HfPtS$_4$ in P2/m (+2.4% biaxial strain parallel to (100), zero out-of-plane strain) was studied in GLLB-SC, where its calculated band gap equals 1.07 eV. Within revPBE, LaYAl$_2$O$_6$ in R32 (ε$_{biax}$ = -0.5% in the (0001) plane) is found to have a mean electron effective mass of 1.26 m_e. PbSnSe$_2$ in Pmm2 was studied in LDA, where its volume equals 26.6 Å³/atom. Within PBE+D3(BJ), ScSbSe$_2$Te in R3m (+2.25% axial strain along [1$\bar{1}$00] at fixed cross-section) is found to have a mean distance to the nearest neighbour of 2.795 Å, a shortest distance from Te to its first shell of neighbours of 2.843 Å and a longest distance from Te to its first shell of neighbours of 2.855 Å. Within PBEsol, Pb$_2$HfZrO$_6$ in Fm$\bar{3}$m is found to have a formation energy of -2.51 eV/atom. BiAlPd$_4$Y$_4$ in P4/m (uniaxial strain ∥ [100]: -3%) was studied in PW91 (remark: doubtful), where its energy relative to the unstrained cell equals 5.432 meV/atom. InGa$_3$Se$_4$ in P3m1 was studied in PET-OMAD-S+D3(BJ) (machine-learned potential), where its volume equals 23.9 Å³/atom. MgGa$_2$S$_2$Se$_2$ in C2 (ε$_{biax}$ = +2.25% in the (001) plane) was studied in PBEsol, where its longest distance from Ga to its first shell of neighbours equals 2.420 Å and its strain normal to the (001) plane equals -1.562 %. In experiments on CuInSe2 (I-42d), the band gap is 1.02 eV (chalcopyrite). chalcopyrite copper indium diselenide was studied in PBE0, where its calculated band gap equals 1.42 eV. HfZrO$_4$ (HZO) in P$\bar{4}$m2 (ε$_{biax}$ = +1.6% in the (110) plane) was studied in PBEsol, where its lowest optical phonon at the zone centre (negative if imaginary) equals 61.36 cm⁻¹ and its mean electronic relative permittivity equals 5.333. Within PBE+U, Na$_2$VO$_3$F in Pnma is found to have a volume of 14.8 Å³/atom. Ba$_2$SrTi$_3$O$_9$ in Amm2 (-2.25% axial strain along [100] at fixed cross-section) was studied in rigid-ion Morse (force field) (remark: doubtful), where its energy relative to the unstrained cell equals 4.990 meV/atom and its uniaxial stress, positive in tension equals -5.892 GPa.